Computed values

At the DFT (PBEsol) level, Cu substituting for Rh (site 2 of 2) in HfRh6Sb (space group P4/mmm) (1 in 24) shows a DOS near EF (about ±0.4 eV) of 0.771 states/eV per atom.
At the r2SCAN+SOC level, Cd substituting for Zn in La13Zn2 (space group P-1, no. 2) (1 of 4 replaced) shows a DOS near EF (about ±0.4 eV) of 1.295 states/eV per atom.
According to DFT (PBEsol), neutral interstitial Na in Na2MoF6 (space group P-31m, no. 162) (calculated in a cell of 27 atoms) has a DOS near EF (about ±0.4 eV) of 0.396 states/eV per atom, a spin polarisation near the Fermi level of 100 %, a total spin magnetic moment of the cell of 7 μ_B and a maximum local spin moment of 1.432 μ_B.
At the r2SCAN meta-GGA level, a neutral Te vacancy (site 3 of 3) in Ba2AlTe4 (space group P2_1/m, no. 11) (calculated in a cell of 28 atoms) (remark: doubtful: the cells may differ in a second way, such as a distortion that only some of them made, so their differences needn't come from the stated change) shows a DOS near EF (about ±0.4 eV) of 0.010 states/eV per atom.
According to DFT (PBEsol), Fe on a lattice site in A7 antimony (1 of 32 replaced) has a DOS near EF (about ±0.4 eV) of 0.447 states/eV per atom.
At the TM level, Au substituting for Pd (13-fold site) in Zr3Pd2Zn (space group P4mm) (1 in 8) shows a DOS near EF (about ±0.4 eV) of 0.785 states/eV per atom.
According to r2SCAN meta-GGA, Pd substituting for Cu in Sr2CuO3 (space group Immm) (1 in 5) has a DOS near EF (about ±0.4 eV) of 0.105 states/eV per atom.
At the TM level, Hf substituting for Sc in CaScPt2Ga2 (space group P-3m1, no. 164) (1 of 6 replaced) shows a DOS near EF (about ±0.4 eV) of 0.579 states/eV per atom.
According to HISS, O substituting for N (site 1 of 2) in Hf4SiN3 (space group P6_3/mmc, no. 194) (1 of 18 replaced) (remark: doubtful: the k-mesh, or the interpolation on it, may be too coarse) has a DOS near EF (about ±0.4 eV) of 0.304 states/eV per atom.
According to HSE06 hybrid DFT, a neutral C vacancy (next to 4 Hf and 2 Zr) in ordered Hf0.75Zr0.25C (space group Pm-3m, no. 221) (calculated in a cell of 32 atoms) has a DOS near EF (about ±0.4 eV) of 0.141 states/eV per atom.
According to r2SCAN+SOC, Cd substituting for Pt in L12 Pt3Sn (space group Pm-3m, no. 221) (1 of 24 replaced) has a DOS near EF (about ±0.4 eV) of 0.300 states/eV per atom.
According to r2SCAN meta-GGA, a neutral Ni vacancy in Mn4Co5Ni (space group P4/mmm) (40-atom cell) has a DOS near EF (about ±0.4 eV) of 0.881 states/eV per atom, a spin polarisation near the Fermi level of 12.00 %, a total spin magnetic moment of the cell of 79.48 μ_B and a maximum local spin moment of 3.305 μ_B.
According to SG4, Mg substituting for In (5-fold site) in CaAg2In2 (space group Fmmm, no. 69) (1 of 12 replaced) has a DOS near EF (about ±0.4 eV) of 0.450 states/eV per atom.
At the r2SCAN meta-GGA level, Sn substituting for Ga in TaZn2Ga4 (space group I4/mmm, no. 139) (1 of 16 replaced) shows a DOS near EF (about ±0.4 eV) of 0.360 states/eV per atom.
At the r2SCAN+D3(BJ)+SOC level, a neutral Mo vacancy in TaW2Mo (space group F-43m, no. 216) (calculated in a cell of 32 atoms) shows a DOS near EF (about ±0.4 eV) of 0.524 states/eV per atom.
At the DFT (PBEsol) level, Mn substituting for Rh in Ir3Rh2 (space group I4/mmm, no. 139) (1 of 10 replaced) shows a DOS near EF (about ±0.4 eV) of 1.088 states/eV per atom, a spin polarisation near the Fermi level of 2.29 %, a total spin magnetic moment of the cell of 1.661 μ_B and a maximum local spin moment of 2.382 μ_B.
At the DFT (PBEsol) level, YZn2Al2 (space group Fmmm, no. 69) shows a DOS near EF (about ±0.4 eV) of 0.275 states/eV per atom.
According to DFT (PBEsol), a neutral Si-on-Mn antisite defect (next to 9 Mn and 3 Si) in Mn5Si (space group P-62m, no. 189) (calculated in a cell of 36 atoms) has a DOS near EF (about ±0.4 eV) of 1.174 states/eV per atom, a spin polarisation near the Fermi level of 1.59 %, a total spin magnetic moment of the cell of 0.773 μ_B and a maximum local spin moment of 0.532 μ_B.
At the r2SCAN meta-GGA level, W2RhCo (space group I4/mmm) shows a DOS near EF (about ±0.4 eV) of 0.541 states/eV per atom.
At the r2SCAN meta-GGA level, a neutral Cu-on-Si antisite (3-fold site) in CaLa2Cu4Si4 (space group Immm) (33-atom cell) shows a DOS near EF (about ±0.4 eV) of 0.434 states/eV per atom.
At the r2SCAN meta-GGA level, Ge3Si2C (space group P3m1) (remark: doubtful: the average over energy may be far from the value at the Fermi level itself, and can even change the other way) shows a DOS near EF (about ±0.4 eV) of 0.108 states/eV per atom.
According to rev-vdW-DF2, Mn2VCo6Ge3 (space group Immm, no. 71) has a DOS near EF (about ±0.4 eV) of 0.660 states/eV per atom, a spin polarisation near the Fermi level of 16.62 % and a maximum local spin moment of 3.157 μ_B.
At the DFT (PBEsol) level, Ti3Co3NiPtAl2 (space group Cm, no. 8) shows a DOS near EF (about ±0.4 eV) of 0.819 states/eV per atom, a spin polarisation near the Fermi level of 3.33 %, a maximum local spin moment of 0.698 μ_B and a mixing energy relative to Ti3Co3Pt2Al2 and Ti3Co3Ni2Al2 in the C2/m structure of 1.494 meV/atom.
At the r2SCAN+SOC level, N substituting for B in Mg2Rh5B4 (space group Fmmm, no. 69) (8.33% N doping) shows a DOS near EF (about ±0.4 eV) of 0.191 states/eV per atom.